{"formula": "pristine Al(111)", "case": "ordered monolayer of the phosphonic acid C6H6F9O3P (R-PO(OH)2 → RPO3H* + ½ H2, R = 1H,1H,2H,2H-perfluorohexyl), 3.63 molecules per square nanometre, with 1 in the computational cell", "xc": "BEEF-vdW on rev-vdW-DF2 geometries", "remark": "this kind of calculation missed its lab check; such changes were mostly too negative; a thicker slab binds a little more weakly", "change in work function on coating [eV]": 0.03}
{"formula": "amorphous phase of In-Ga-Zn-O with 3:2:1 cation stoichiometry", "case": "Ga atom (bonded to 5 O; 2.93 Å from the defect) at interstitial H (charge -1; as H on metal; nearest metals In at 1.8 Å, Ga at 2.4 Å, Ga at 2.9 Å, In at 2.9 Å and Zn at 3.0 Å)", "xc": "LAK on r2SCAN geometries", "remark": "such values missed their lab check; a learned potential made the glass; usually not the lowest form at this charge", "quadrupole coupling C_Q of ⁷¹Ga [MHz]": 12.6}
{"formula": "monoclinic HfO2", "case": "point defect Ni_i, spin magnetic moments of 1 and 0 μB in charge states +1 and 0, respectively", "xc": "HISS", "remark": "a lower electronic state was found; one vibration describes it poorly; such values missed their lab check", "Huang Rhys factor (charge +1, from the geometry of charge 0)": 80, "effective phonon energy (charge +1, along the +1/0 configuration coordinate) [meV]": 20, "Huang Rhys factor (charge 0, from the geometry of charge +1)": 82, "effective phonon energy (charge 0, along the +1/0 configuration coordinate) [meV]": 23}
{"formula": "NbBr5 adsorbed on Si-terminated NbSi2(10-12) precovered with 16.9 Nb per nm²", "case": "1.53 nm² cell", "xc": "rev-vdW-DF2", "remark": "this method missed its lab check on clean surfaces; the surface itself rearranges; a bond is so stretched that an adsorbate may be little more than its pieces; the layer rearranges into a lower form than its reference; an adsorbed state may be short-lived; it may split as it lands; the layer is metastable", "adsorption energy (negative if bound) [eV]": -6.65}